Relaxed structures from a DFT study of Ga on Ag's site at the 1/2⟨110⟩ edge dislocation in Ag (Fm-3m)

They can include metastable forms and reference structures, such as a clean host or a free molecule. Learned potentials proposed many of the starting structures, and made any amorphous part.

The defect in the perfect supercell (Ag287Ga), relaxed in PBEsol with the first 48 atoms held:
288
Lattice="22.9323 0 0 11.4661 21.0646 0 0 0 9.93" pbc="T T T"
Ag 5.733 7.022 0
Ag 8.6 7.022 0
Ag 11.466 7.022 0
Ag 14.333 7.022 0
Ag 10.033 2.341 0.828
Ag 18.633 9.362 0.828
Ag 21.499 9.362 0.828
Ag 24.366 9.362 0.828
Ag 21.499 16.384 0.828
Ag 8.6 4.681 1.655
Ag 11.466 4.681 1.655
Ag 20.066 11.703 1.655
Ag 22.932 11.703 1.655
Ag 10.033 0 2.483
Ag 7.166 7.022 2.483
Ag 10.033 7.022 2.483
Ag 12.899 7.022 2.483
Ag 21.499 14.043 2.483
Ag 17.199 9.362 3.31
Ag 20.066 9.362 3.31
Ag 22.932 9.362 3.31
Ag 25.799 9.362 3.31
Ag 10.033 4.681 4.138
Ag 21.499 11.703 4.138
Ag 5.733 7.022 4.965
Ag 8.6 7.022 4.965
Ag 11.466 7.022 4.965
Ag 14.333 7.022 4.965
Ag 10.033 2.341 5.793
Ag 18.633 9.362 5.793
Ag 21.499 9.362 5.793
Ag 24.366 9.362 5.793
Ag 21.499 16.384 5.793
Ag 8.6 4.681 6.62
Ag 11.466 4.681 6.62
Ag 20.066 11.703 6.62
Ag 22.932 11.703 6.62
Ag 10.033 0 7.448
Ag 7.166 7.022 7.448
Ag 10.033 7.022 7.448
Ag 12.899 7.022 7.448
Ag 21.499 14.043 7.448
Ag 17.199 9.362 8.275
Ag 20.066 9.362 8.275
Ag 22.932 9.362 8.275
Ag 25.799 9.362 8.275
Ag 10.033 4.681 9.103
Ag 21.499 11.703 9.103
Ag 5.73 -0.001 -0.001
Ag 8.599 0 0
Ag 11.466 0 0.001
Ag 14.333 -0.001 0.001
Ag 17.202 -0.001 0.001
Ag 17.2 7.021 0
Ag 20.066 7.021 0
Ag 22.932 7.022 0.001
Ag 25.799 7.021 0
Ag 8.602 14.048 0.001
Ag 11.467 14.048 0
Ag 20.065 14.044 0
Ag 22.931 14.043 0.001
Ag 25.798 14.043 0.001
Ag 28.664 14.042 0.001
Ag 14.328 21.061 -0.001
Ag 1.429 2.335 0.825
Ag 4.298 2.338 0.826
Ag 7.166 2.34 0.826
Ag 12.899 2.34 0.829
Ag 15.765 2.339 0.829
Ag 18.633 2.336 0.827
Ag 21.497 2.336 0.826
Ag 7.167 9.363 0.828
Ag 10.033 9.363 0.828
Ag 12.899 9.363 0.828
Ag 15.766 9.362 0.828
Ag 27.231 9.362 0.827
Ag 10.034 16.397 0.82
Ag 12.906 16.378 0.832
Ag 15.768 16.384 0.826
Ag 18.634 16.384 0.827
Ag 24.365 16.384 0.827
Ag 27.23 16.384 0.829
Ag 30.09 16.379 0.832
Ag 11.458 18.724 1.643
Ag 31.538 18.726 1.644
Ag 2.866 4.679 1.655
Ag 5.733 4.68 1.655
Ag 14.332 4.681 1.656
Ag 17.199 4.679 1.655
Ag 20.066 4.679 1.655
Ag 22.931 4.679 1.655
Ag 8.6 11.705 1.655
Ag 11.466 11.705 1.655
Ag 14.333 11.703 1.655
Ag 17.2 11.703 1.654
Ag 25.798 11.703 1.655
Ag 28.665 11.703 1.655
Ag 14.327 18.724 1.653
Ag 17.196 18.725 1.655
Ag 20.065 18.725 1.655
Ag 22.932 18.724 1.655
Ag 25.801 18.724 1.656
Ag 28.668 18.725 1.655
Ag 4.299 -0.001 2.482
Ag 7.166 0 2.482
Ag 12.898 0 2.484
Ag 15.763 0 2.484
Ag 18.634 -0.002 2.482
Ag 21.498 0.004 2.489
Ag 4.3 7.021 2.482
Ag 15.766 7.021 2.482
Ag 18.632 7.021 2.482
Ag 21.498 7.022 2.482
Ag 24.365 7.021 2.482
Ag 10.034 14.048 2.482
Ag 12.9 14.043 2.484
Ag 15.766 14.044 2.481
Ag 18.633 14.043 2.482
Ag 24.365 14.043 2.482
Ag 27.232 14.045 2.483
Ag 30.099 14.043 2.484
Ag 12.895 21.061 2.479
Ag 2.865 2.337 3.309
Ag 5.732 2.34 3.31
Ag 8.599 2.341 3.31
Ag 11.465 2.341 3.311
Ag 14.331 2.341 3.312
Ag 17.198 2.339 3.311
Ag 20.064 2.34 3.311
Ag 22.931 2.339 3.311
Ag 5.733 9.363 3.31
Ag 8.6 9.363 3.31
Ag 11.466 9.363 3.31
Ag 14.332 9.362 3.31
Ag 11.466 16.386 3.307
Ag 14.334 16.384 3.312
Ag 17.201 16.384 3.308
Ag 20.067 16.384 3.31
Ag 22.933 16.384 3.311
Ag 25.799 16.384 3.31
Ag 28.665 16.386 3.315
Ag 31.532 16.387 3.307
Ag 4.3 4.68 4.138
Ag 7.167 4.681 4.138
Ag 12.899 4.682 4.138
Ag 15.766 4.681 4.138
Ag 18.632 4.681 4.138
Ag 21.498 4.681 4.138
Ag 24.366 4.681 4.138
Ag 7.166 11.704 4.137
Ag 10.033 11.703 4.138
Ag 12.9 11.703 4.138
Ag 15.766 11.703 4.137
Ag 18.633 11.702 4.137
Ag 24.365 11.703 4.138
Ag 27.232 11.704 4.138
Ag 12.895 18.723 4.137
Ag 15.764 18.724 4.137
Ag 18.632 18.725 4.137
Ag 21.499 18.724 4.138
Ag 24.366 18.724 4.139
Ag 27.235 18.725 4.139
Ag 30.103 18.725 4.138
Ag 32.965 18.724 4.138
Ag 2.867 -0.002 4.961
Ag 5.733 0 4.965
Ag 8.599 0 4.965
Ag 11.465 0 4.966
Ag 14.331 0 4.967
Ag 17.198 -0.001 4.963
Ag 17.2 7.022 4.966
Ag 20.066 7.021 4.965
Ag 22.932 7.021 4.965
Ag 25.799 7.021 4.965
Ag 8.601 14.045 4.964
Ag 11.468 14.044 4.965
Ag 14.334 14.045 4.965
Ag 17.201 14.043 4.963
Ag 20.067 14.043 4.964
Ag 22.933 14.044 4.966
Ag 25.799 14.044 4.965
Ag 28.667 14.046 4.967
Ag 11.466 21.061 4.969
Ag 31.532 21.062 4.968
Ag 1.433 2.342 5.791
Ag 4.3 2.34 5.793
Ag 7.167 2.341 5.793
Ag 12.899 2.341 5.794
Ag 15.766 2.34 5.795
Ag 18.631 2.342 5.792
Ag 21.498 2.336 5.793
Ag 7.167 9.363 5.793
Ag 10.034 9.362 5.793
Ag 12.9 9.363 5.793
Ag 15.766 9.363 5.793
Ag 27.232 9.363 5.793
Ag 10.034 16.38 5.787
Ag 12.898 16.386 5.793
Ag 15.768 16.384 5.792
Ag 18.634 16.384 5.791
Ag 24.366 16.384 5.794
Ag 27.232 16.385 5.794
Ag 30.103 16.388 5.796
Ag 2.867 4.681 6.621
Ag 5.734 4.681 6.62
Ag 14.332 4.681 6.621
Ag 17.199 4.681 6.621
Ag 20.066 4.679 6.621
Ag 22.932 4.679 6.62
Ag 8.601 11.705 6.62
Ag 11.466 11.705 6.621
Ag 14.333 11.705 6.62
Ag 17.2 11.704 6.619
Ag 25.799 11.704 6.62
Ag 28.666 11.705 6.621
Ag 11.459 18.723 6.632
Ag 14.33 18.723 6.621
Ag 17.197 18.725 6.619
Ag 20.066 18.725 6.621
Ag 22.933 18.724 6.621
Ag 25.802 18.724 6.621
Ag 28.671 18.725 6.623
Ag 31.54 18.724 6.632
Ag 1.442 0.005 7.443
Ag 4.302 0 7.446
Ag 7.167 0 7.449
Ag 12.898 0 7.449
Ag 15.764 0 7.45
Ag 18.625 0.006 7.444
Ag 4.301 7.022 7.448
Ag 15.766 7.022 7.448
Ag 18.633 7.021 7.448
Ag 21.499 7.021 7.447
Ag 24.366 7.021 7.447
Ag 10.034 14.048 7.45
Ag 12.899 14.048 7.449
Ag 15.767 14.045 7.447
Ag 18.633 14.044 7.446
Ag 24.366 14.044 7.449
Ag 27.234 14.046 7.449
Ag 30.103 14.049 7.45
Ag 32.965 21.051 7.456
Ag 2.868 2.342 8.275
Ag 5.734 2.341 8.274
Ag 8.601 2.341 8.275
Ag 11.467 2.34 8.276
Ag 14.332 2.341 8.278
Ag 17.197 2.342 8.277
Ag 20.065 2.336 8.276
Ag 22.93 2.336 8.275
Ag 5.733 9.364 8.275
Ag 8.6 9.362 8.275
Ag 11.466 9.363 8.275
Ag 14.332 9.363 8.275
Ag 11.46 16.397 8.281
Ag 14.33 16.385 8.274
Ag 17.199 16.384 8.275
Ag 20.066 16.384 8.275
Ag 22.933 16.384 8.276
Ag 25.802 16.385 8.277
Ag 28.67 16.388 8.277
Ag 31.54 16.398 8.281
Ag 4.301 4.681 9.103
Ag 7.167 4.681 9.103
Ag 12.899 4.681 9.103
Ag 15.766 4.681 9.103
Ag 18.633 4.68 9.102
Ag 21.499 4.68 9.102
Ag 24.364 4.679 9.103
Ag 7.168 11.705 9.103
Ag 10.033 11.704 9.103
Ag 12.899 11.704 9.103
Ag 15.766 11.703 9.102
Ag 18.633 11.703 9.102
Ag 24.365 11.703 9.102
Ag 27.232 11.703 9.102
Ag 12.883 18.724 9.102
Ag 15.76 18.724 9.102
Ag 18.63 18.725 9.103
Ag 21.499 18.724 9.103
Ag 24.368 18.724 9.102
Ag 27.238 18.724 9.104
Ag 30.115 18.725 9.103
Ga 32.965 18.725 9.102
Ag 14.335 14.042 9.928
Ag 17.2 14.044 9.928
Ag 11.458 21.05 9.924
Ag 31.538 21.052 9.924
